When hexagonal MgYZn [P-62m, #189] is calculated with OFR2, the calculated band gap is 0.00 eV.
We ran HISS on monoclinic ordered InSe0.75S0.25 [Pm, #6] and found that its calculated band gap is 1.67 eV.
When the (11-20) surface of trigonal Bi2O6U [P-3m1, #164] (t_film = 7.7 Å) is calculated with r2SCAN, the calculated band gap is 1.73 eV.
When trigonal CInNSi [P3m1, #156] is calculated with r²SCAN+D3(BJ), the calculated band gap is 1.91 eV.
We ran MS2 on HfTi2N3 [C2/m] and found that its calculated band gap is 0.00 eV.
We ran LDA on the (0001) surface of hexagonal Rh3Ru4 [P63/m, #176] (t_film = 6.4 Å) and found that its calculated band gap is 0.00 eV.
We ran PBEsol on the (11-20) surface of rhombohedral S3V2 [R-3c, #167] (t_film = 11.2 Å) (remark: doubtful) and found that its calculated band gap is 0.00 eV.
When the (010) surface of orthorhombic CdMgSSe [Pmc21, #26] (t_film = 14.4 Å) is calculated with HISS, the calculated band gap is 3.16 eV.
We ran TASK on Pd2Ge2SeS [P21] (remark: doubtful: the gap is so narrow that the bands may be crossed or inverted) and found that its calculated band gap is 0.13 eV.
When rhombohedral S3SnZn [R-3, #148] is calculated with r²SCAN+D3(BJ), the calculated band gap is 1.72 eV.
When the (11-20) surface of trigonal Cu2GeSnY2 [P3m1, #156] (t_film = 6.5 Å) is calculated with r²SCAN+SOC, the calculated band gap is 0.00 eV.
We ran GW (G0W0@r²SCAN) on monoclinic Ca2InO8Sc3 [Cm, #8] and found that its calculated band gap is 5.28 eV.